Calculated properties

K2Ag2SnTe4 (Fmm2) by HSE06 -> calculated least direct gap 0.99 eV, calculated band gap with spin-orbit coupling 0.99 eV
Zr3Tc2Tl (P4/mmm) by r²SCAN -> volume 19 Å³ per atom
Al₂Ag₂Te₃Se(1 1 1̄) (No. 5) by HSE06, as a correction to r²SCAN+rVV10 -> ionisation energy by HSE06 at the most stable face 5.76 eV, electron affinity by HSE06 3.57 eV
C₆H₈N₄S(1 0 1̄) (No. 14) by r²SCAN+rVV10 -> surface energy 0.2 J/m²
CuMgO2 (C2/m) by r²SCAN+rVV10 -> shear modulus 83 GPa, Young's modulus 212 GPa
β-ZnC₂O₄(0 1 1) by r²SCAN -> surface energy 0.2 J/m²
KMnPO4·H2O (Pmn21) by r²SCAN+U -> largest atomic moment 4.21 μB, magnetisation 0.00 T, lead of parallel spins over the best other order -9 meV per magnetic atom
CdCa₁₁Sr₄O₁₆(1 0 0) (No. 139) by r²SCAN -> surface energy 0.7 J/m²
tetragonal MoSrO₄ by HSE06 -> calculated band gap 5.2 eV
MgIn2GeN4 (Pmn21) by r²SCAN+rVV10 -> calculated band gap 1.4 eV
CuCdGaS3 (Cm) by DD-r²SCANH with spin-orbit coupling -> excess of the least direct gap over the band gap by DD-r2SCANH 0.00 eV
Pt₂La₆N (No. 14) by r²SCAN -> shear modulus 17 GPa, Young's modulus 45 GPa
CrTe5 (P2/m) by r²SCAN -> volume 30 Å³ per atom
Nb2Ir2GeSi (P21/c) by r²SCAN -> bulk modulus 251 GPa
Fe3Co7 (C2/m) by r²SCAN -> net magnetic moment 2.2 μB per atom
InPd₂O₄ (No. 88) by r²SCAN -> density 8.19 g/cm³, energy above competing phases 32 meV/atom, cohesive energy 4.15 eV/atom, states at Fermi level 0.19 per eV per atom
SnAu₂SrSe₄ (No. 23) by HSE06+D3 -> formation energy -0.7 eV per atom
SrNiO3 (Pm-3m), (211) surface by r²SCAN -> surface energy 0.9 J/m²
NaCl-type GdN by r²SCAN+rVV10 -> formation energy -1.9 eV per atom [expt.: formation enthalpy = -331 kJ/mol (rock salt)]
CdCaBaSe₃ (No. 63), neutral selenium vacancy, at the Se-rich extreme by HSE06 -> formation energy 2.8 eV
CrIn₁₅Se₁₆S₈ (No. 8) by r²SCAN+rVV10 (remark: the magnetic order is undecided) -> net magnetic moment 0.1 μB per atom
NbSe₃(2 0 1) (No. 11) by r²SCAN+rVV10 -> work function 5.2 eV
InBa (No. 63) by r²SCAN+rVV10 -> volume 35 Å³ per atom
BeMgTe₂ (No. 122) by the study of doping limits (r²SCAN+rVV10, against HSE06's band edges) -> n-type doping limit below the conduction-band bottom 0.58 eV, p-type doping limit above the valence-band top -0.30 eV, lower doping limit -0.30 eV